{"compound": "bare monoclinic HfO2(001)", "system": "surface Hf atom (bonded to 6 O; 0.8 Å below the adsorbate-free surface's top heavy atom) beside reacted HF (split into F (on Hf) and H (on O)), coverage 0.95 per nm²", "method": "r²SCAN ΔSCF on r²SCAN+rVV10 geometries", "remark": "its lab check passed, but had no case like this; the surface is metastable, as it has a lower form; its calibration, in a metal, may not carry over; other products may be lower; less sure for a transition metal in a compound", "EB(Hf 4f7/2) (adsorbate-free surface E_vac = 0, calibrated to one experimental line) [eV]": 22.20}
{"compound": "gaseous tetrakis(diethylamido)hafnium (Hf(NEt2)4)", "system": "Hf atom (bonded to 4 N), isolated molecule", "method": "r²SCAN ΔSCF on r²SCAN+rVV10 geometries", "remark": "its lab check passed, but lacked some of these elements; its calibration, in a metal, may not carry over; less sure for a transition metal in a compound", "binding energy Eb of the hafnium 4f7/2 level with respect to the vacuum level on a scale anchored to one measured peak [eV]": 20.05}
{"compound": "β-Si3N4(10-10) (4.5 NH2/nm², 4.5 NH/nm²)", "system": "Hf atom (bonded to 4 Cl, and to 2 N of the surface) of intact adsorbed HfCl4, areal coverage of 0.76 per square nanometer", "method": "HSE06 ΔSCF on r²SCAN+rVV10 geometries", "remark": "its lab check passed, but had no case like this; its calibration, in a metal, may not carry over; less sure for a transition metal in a compound", "EB(Hf 4f7/2) (adsorbate-free surface E_vac = 0, calibrated to one experimental line) [eV]": 21.12}
{"compound": "OH-terminated α-cristobalite SiO2(101) bearing 4.9 single Si–OH groups per square nanometer", "system": "Hf atom (in C8H21HfN2; bonded to H and 2 N, and to 2 O of the surface) of the adsorbed product of the step O-Hf(NEt2)3* → O-HfH(NEt2)2* + EtN=CHMe (earlier: Hf(NEt2)4 binds at O-H and loses NEt2 as HNEt2), areal coverage of 0.61 per square nanometer", "method": "r²SCAN ΔSCF on r²SCAN+rVV10 geometries", "remark": "its lab check passed, but had no case like this; its calibration, in a metal, may not carry over; the product may have lower forms; less sure for a transition metal in a compound", "EB(Hf 4f7/2) (adsorbate-free surface E_vac = 0, calibrated to one experimental line) [eV]": 20.87}